Simulation summary

| Compound | Space group | Case | Functional | Remark | Result |
|---|---|---|---|---|---|
| TiSi$_{2}$ (titanium disilicide) | Cmcm | Pt substitutional on Si (Pt$_{Si}$), the lowest of the inequivalent sites | optB86b-vdW on r2SCAN geometries | not checked against measurements | solution energy of Pt relative to bulk Pt and bulk Si -0.88 eV |
| additional iridium atom in the amorphous GeS$_{2}$ matrix | - | charge -1, Fermi level at mid-gap, mean over cells' lowest sites | PBEsol on r2SCAN geometries | not checked against measurements; a learned potential made the glass; the guest binds to a flaw of the glass in some cells | E$_{sol}$ (ref. bulk Ir) -0.43 eV; solution energy referenced to the isolated Ir atom -8.80 eV |
| Ti$_{2}$CN | I4$_{1}$/amd | Cr interstitial (Cr$_{i}$), an ordered alloy | RPBE on r2SCAN geometries | not checked against measurements | dissolution energy of Cr, referenced to bulk Cr 6.76 eV |
| interstitial Rh atom in borosilicate glass with a B:Si ratio of 4:15 | - | charge 0, mean over cells' lowest sites | PBEsol on r2SCAN geometries | not checked against measurements; the glass is a bond-switching model | E$_{sol}$ (ref. bulk Rh) 4.37 eV; solution energy referenced to the isolated Rh atom -2.30 eV |
| HfB$_{2}$ (hafnium diboride) | P6/mmm | Al substitutional on B (Al$_{B}$) | RPBE on r2SCAN geometries | not checked against measurements; may not be converged with the cell's size | solution energy of Al relative to bulk Al and bulk B 3.75 eV |
| Mo$_{3}$Si (trimolybdenum silicide) | Pm$\bar{3}$n | Pt substitutional on Mo (Pt$_{Mo}$) | optB86b-vdW on r2SCAN geometries | not checked against measurements | solution energy of Pt relative to bulk Pt and bulk Mo 1.24 eV |
| ZnSnO$_{3}$ with an amorphous structure | - | one Ne atom, at one cell's lowest site, centred 2.44 Å from the nearest atom of the undisturbed glass, closest contact Ne to O 2.53 Å | r2SCAN on r2SCAN+rVV10 geometries | not checked against measurements; a learned potential made the glass; the energy may include a settling of the glass | dissolution energy (referenced to the free gas, negative if favorable) 0.41 eV |
| RuTi | Pm$\bar{3}$m | chlorine trapped by the titanium vacancy, Cl next to 8 Ru and 5 Ti, including the vacancy's formation, Cl taken from Cl2 gas, removed Ti referred to the pure element | PBEsol on rescaled r2SCAN geometries | not checked against measurements | energy of solution ΔE$_{sol}$ (ZPE not included) 4.24 eV; heat of solution with the ZPE correction calculated in r2SCAN 4.26 eV |
| additional cobalt atom in the amorphous AlN matrix | - | charge +2, Fermi level at mid-gap, mean over cells' lowest sites | PBEsol on r2SCAN geometries | not checked against measurements; a learned potential made the glass | E$_{sol}$ (ref. bulk Co) 2.47 eV; solution energy referenced to the isolated Co atom -3.35 eV |
| additional molybdenum atom in the amorphous Sc$_{2}$O$_{3}$ matrix | - | charge +5, Fermi level at mid-gap, mean over cells' lowest sites | DD-PBE0 on r2SCAN geometries | not checked against measurements; a learned potential made the glass | solution energy referenced to the isolated Mo atom -6.07 eV |
| MoC | P-6m2 | In on C's site | PBEsol on r2SCAN geometries | not checked against measurements | heat of solution of indium (references: bulk In, diamond-phase carbon) 9.21 eV |
| Ni$_{3}$Si (trinickel silicide) | Pm$\bar{3}$m | Cl interstitial (Cl$_{i}$), most stable site, Cl taken from HCl with release of H2 | r2SCAN+rVV10 on rescaled r2SCAN geometries | not checked against measurements; the small cell strains the interstitial, raising its energy | energy of solution ΔE$_{sol}$ (ZPE not included) 7.50 eV; heat of solution with the ZPE correction calculated in r2SCAN 7.52 eV |
| ZrSi$_{2}$ (zirconium disilicide) | Cmcm | Fe substitutional on Zr (Fe$_{Zr}$), rich limits set by the pure elements or spontaneous vacancies, ignoring other compounds | optB86b-vdW on r2SCAN geometries | not checked against measurements; may not be converged with the cell's size | solution energy of Fe under Zr-rich conditions, relative to bulk Fe 3.26 eV; solution energy of Fe under Si-rich conditions, relative to bulk Fe 1.25 eV |
| Ta (tantalum) | Im$\bar{3}$m | bound vacancy–nitrogen pair, N next to 6 Ta, including the vacancy's formation, N taken from NH3 with release of H2 | RPBE on rescaled r2SCAN geometries | not checked against measurements | energy of solution ΔE$_{sol}$ (ZPE not included) 1.22 eV; heat of solution with the ZPE correction calculated in r2SCAN 0.81 eV |
| Nb$_{2}$N (diniobium nitride) | P$\bar{3}$1m | Na interstitial (Na$_{i}$) | RPBE on r2SCAN geometries | not checked against measurements | dissolution energy of Na, referenced to bulk Na 7.80 eV |
| V2AlC | P63/mmc | Ca on V's site | r²SCAN | not checked against measurements | solution energy of Ca relative to bulk Ca and bulk V 3.58 eV |
| TiSi | Pnma | interstitial Zn | PBEsol on r2SCAN geometries | not checked against measurements | dissolution energy of Zn, referenced to bulk Zn 3.63 eV |
| HfC (hafnium carbide) | Fm$\bar{3}$m | Re substitutional on Hf (Re$_{Hf}$) | PBEsol on r2SCAN geometries | not checked against measurements | solution energy of Re relative to bulk Re and bulk Hf 3.02 eV |
| interstitial Ir atom in a-SiO$_{2}$ with an OH:Si ratio of 1:6 | - | charge 0, mean over cells' lowest sites | HSE06 on r2SCAN geometries | not checked against measurements; the glass is a bond-switching model | solution energy referenced to the isolated Ir atom -2.38 eV |
| Ni$_{2}$Si (dinickel silicide) | Pnma | vanadium interstitial | optB86b-vdW on r2SCAN geometries | not checked against measurements; it pushes an atom of Ni off its site | dissolution energy of V, referenced to bulk V 3.29 eV |
| TaN (tantalum nitride) | P$\bar{6}$2m | C interstitial (C$_{i}$), most stable site, C taken from diamond | r2SCAN+rVV10 on rescaled r2SCAN geometries | not checked against measurements; the lowest interstitial has a host atom off its site, which may take a high barrier to reach; in the undisturbed crystal it would dissolve less, bind to vacancies much more strongly and perhaps move faster | energy of solution ΔE$_{sol}$ (ZPE not included) 1.99 eV |
| interstitial Ti in a-SiN:H with 20 at.% H | - | charge +2, Fermi level at mid-gap, mean over cells' lowest sites | PBEsol on r2SCAN geometries | not checked against measurements; the glass is a bond-switching model | E$_{sol}$ (ref. bulk Ti) 0.89 eV; solution energy referenced to the isolated Ti atom -4.93 eV |
| amorphous SiBCN with 8% H and one added Ag atom | - | charge -1, Fermi level at mid-gap, mean over cells' lowest sites | DD-PBE0 on r2SCAN geometries | not checked against measurements; the glass is a bond-switching model; the guest binds to a flaw of the glass in some cells | solution energy referenced to the isolated Ag atom -1.40 eV |
| additional silicon atom in the amorphous Zr$_{41}$Si$_{11}$N$_{48}$ matrix | - | relaxed from the largest voids, mean over sites | PBEsol on r2SCAN geometries | not checked against measurements; a learned potential made the glass; the glass settled further at some sites | E$_{sol}$ (ref. bulk Si) 0.07 eV |